Calculated properties

formula & space group & case & theory & remark & result & experiment \\
\hline
cadmium telluride (CdTe) & P4$_2$/mnm & - & PBEsol & - & a-axis length 7.914 Å; unit cell dimension c 4.613 Å; ρ$_{calc}$ 5.518 g/cm^3; mean nearest-neighbour (NN) spacing 2.791 Å; average nearest-neighbor distance around Cd (CN = 4) 2.819 Å & CdTe (F-43m): density = 5.84 g/cm³ \\
GaIn$_2$AsSb$_2$ & P3m1 & biaxial ε$_∥$ = -1.5%, (0001) plane & PBEsol & - & atomic volume 29.8 Å3/atom & - \\
GaAlBaB$_2$O$_7$ & R3 & uniaxial strain ∥ [11$\bar{2}$0]: +1.2% & r2SCAN & - & lowest Γ-point phonon frequency excluding acoustic modes (imaginary reported as negative) 33.78 cm⁻¹; average electronic part of the relative permittivity 2.486; zero-frequency electronic refractive index (directional average) 1.577 & - \\
Cu$_2$BaSiS$_4$ & I$\bar{4}$2m & - & HISS & - & calculated lowest direct bandgap 2.866 eV & - \\
SnVTa & Imma & - & PBEsol & - & atomic volume 17.1 Å3/atom & - \\
TiLiNaTeO$_6$ & R3 & - & r2SCAN & - & directionally averaged hole effective mass (harmonic mean) 3.749 m0; highest zone-center phonon frequency of the computed cell 709.9 cm⁻¹; ΔE$_{mix}$ vs. R3 Na$_2$TiTeO$_6$ and R3 Li$_2$TiTeO$_6$ 4.075 meV atom⁻¹ & - \\
rocksalt magnesium selenide & - & - & HSEsol & - & highest zone-center phonon frequency of the computed cell 332.5 cm⁻¹ & - \\
AlGaB$_2$N$_4$ & R3m & external pressure of 9 GPa & r2SCAN & without LO-TO splitting & ω$_{max}$(Γ) 1194 cm⁻¹ & - \\
Al$_2$TaW & Cmmm & - & rev-vdW-DF2 & doubtful: it includes the strain energy of another functional's geometry & formation enthalpy -0.05 eV per atom & - \\
AlNb$_2$TiC$_2$ & P3m1 & - & PBEsol & - & atomic volume 12.9 Å3/atom & - \\
Zn$_2$MgO$_3$ & P3m1 & - & PBEsol & - & lowest Γ-point phonon frequency excluding acoustic modes (imaginary reported as negative) 82.95 cm⁻¹; direction-averaged lattice contribution to the thermal conductivity at room temperature 34.75 W/mK; κ$_L$ (⊥ c, 300 K) 38.29 W/mK; phonon thermal conductivity along the c-axis at room temperature 27.68 W/mK; mean phonon thermal conductivity κ$_{ph}$ at room temperature, excluding phonon-isotope scattering 37.48 W/mK & - \\
Rb$_4$H$_2$O$_2$BrCl & Pm & - & HSE06 & - & calculated VBM–CBM gap 5.05 eV & - \\
SnNiIn & P4/nmm & - & HSE06 & doubtful: it includes the strain energy of another functional's geometry & formation enthalpy -0.18 eV per atom & - \\
Cs$_4$Sr$_4$AsPBi$_2$ & I4mm & - & PBEsol & without LO-TO splitting & ω$_{max}$(Γ) 186 cm⁻¹ & - \\
SnPt$_2$Mg$_4$Ge & P$\bar{6}$m2 & - & PBEsol & - & bulk elastic modulus 95 GPa & - \\
SnLaRbBr$_6$ & P312 & biaxial ε$_∥$ = -1%, (11$\bar{2}$0) plane & PBEsol & - & atomic volume 40.3 Å3/atom & - \\
ZnMgSSe & P$\bar{4}$m2 & biaxial ε$_∥$ = +2%, (001) plane & HSE06+BSE & - & refractive index at 589 nm including excitonic effects 2.505 & - \\
AlScN$_2$ & P3m1 & biaxial ε$_∥$ = -1%, (11$\bar{2}$0) plane & OFR2 & - & atomic volume 12.2 Å3/atom & - \\
Co$_2$Rh$_3$Ca$_2$B$_4$ & Fmmm & - & PBEsol & - & formation enthalpy -0.53 eV per atom & - \\
Ta2VB4 & Immm & - & r2SCAN & without LO-TO splitting & ω$_{max}$(Γ) 930 cm⁻¹ & - \\
NbGa & Cmcm & -1.5% biaxial strain in the (010) plane & TM & - & atomic volume 16.0 Å3/atom & - \\
YPdCu4 & R3m & - & PBEsol & - & elastic stiffness coefficient c$_{44}$ 55.95 GPa; Hill-averaged Poisson ratio 0.326; longitudinal acoustic velocity (polycrystalline average) 4.806 km/s; polycrystalline transverse sound velocity 2.441 km/s; θ$_D$ from elastic constants 333.0 K & - \\
Ga$_2$In$_3$Sc$_3$N$_8$ & P2/m & - & PET-OMat-S (machine-learned potential) & - & formation enthalpy -0.59 eV per atom & - \\
Co$_4$AlTa & F$\bar{4}$3m & - & PBEsol & - & formation enthalpy -0.28 eV per atom & - \\
WMoSe$_4$ & P$\bar{6}$m2 & - & rVV10 & - & atomic volume 21.4 Å3/atom & - \\
Hg$_4$SeTe$_3$ & Pm & - & PET-OMat-S (machine-learned potential) & without LO-TO splitting & ω$_{max}$(Γ) 146 cm⁻¹ & - \\
rhombohedral bismuth ferrite & R3c & uniaxial strain ∥ [0001]: -1.5% & MACE-MPA-0 (machine-learned potential) & - & lowest Γ-point phonon frequency excluding acoustic modes (imaginary reported as negative) 83.38 cm⁻¹ & - \\
Sr$_2$LiNa$_3$O$_4$ & Cm & +2% biaxial (100) strain at constant perpendicular cell length & HSE06 & - & calculated lowest direct bandgap 4.200 eV & - \\
Pt2Cu & I4/mmm & - & BEEF-vdW & - & lowest Γ-point phonon frequency excluding acoustic modes (imaginary reported as negative) 88.72 cm⁻¹ & - \\
GeAl2ZrO6 & P-3m1 & - & r2SCAN & - & atomic volume 11.3 Å3/atom & - \\
BaNaTeF & P4/nmm & - & PBEsol & without LO-TO splitting & ω$_{max}$(Γ) 261 cm⁻¹ & - \\
KIF$_2$ & P6$_3$/mmc & biaxial ε$_∥$ = +1.5%, (10$\bar{1}$0) plane & r2SCAN & without LO-TO splitting & ω$_{max}$(Γ) 464 cm⁻¹ & - \\